tin-doped ZrO$_{2}$ in the polar Pca2_1 phase, Sn on 6.25% of cation sites, 0% biaxial strain relative to the polar phase's (111) plane, lowest-energy orientation for this phase, one Zr$_{30}$Sn$_{2}$O$_{64}$ SQS cell
functional: r2SCAN+rVV10
average effective coordination number of Sn: 6.4
average bond distance of Sn to its bonded neighbors: 2.113 angstrom
average effective coordination number of Zr: 6.7
average bond distance of Zr to its bonded neighbors: 2.145 angstrom
average effective coordination number of O: 3.4
average bond distance of O to its bonded neighbors: 2.142 angstrom